First-principles data

Crystal, Case, Functional, Remark, Isotropic part of the ⁹³Nb hyperfine tensor [MHz]
Si, "point defect Nb_i, charge +1, spin 1, about C3v symmetry, nucleus: Nb with 10 Si at 2.44 to 2.81 Å, part of the defect and with the most spin", r2SCAN on HSE06 geometries, "transition-metal guests' couplings missed their lab check; sensitive to the k-mesh; much of the isotropic part may be the PAW potential's error; the PAW potential put a test molecule's isotropic part far off; the orbital term is left out, and may be large; in a test radical the isotropic part was over 25% off the all-electron value", -63.3
low quartz (SiO2), "point defect Nb_Si, charge -1, spin 1, about C2 symmetry, nucleus: Nb with 4 O at 1.97 to 2.02 Å, part of the defect and with the most spin", DD-PBE0 on HSE06 geometries, "transition-metal guests' couplings missed their lab check; much of the isotropic part may be the PAW potential's error; the PAW potential put a test molecule's isotropic part far off; the orbital term is left out, and may be large", -77.6
baddeleyite-type HfO2, "point defect Nb_Hf, charge -1, spin 1, about C1 symmetry, nucleus: Nb with 7 O at 2.11 to 2.28 Å, part of the defect and with the most spin", DD-PBE0 on HSE06 geometries, "transition-metal guests' couplings missed their lab check; much of the isotropic part may be the PAW potential's error; the PAW potential put a test molecule's isotropic part far off; the orbital term is left out, and may be large", -246